DFT results

compound & case & theory & remark & E − E$_{wz}$ [meV per formula unit] \\
\hline
rock salt AlN with Zn on 8.33% of the cation sites and Ti on 8.33% of the cation sites & stress-free, one quasi-random Al40Zn4Ti4N48 cell & HSE06 on r2SCAN+rVV10 geometries & the same calculation in r2SCAN+rVV10 missed its lab check & 268.0 \\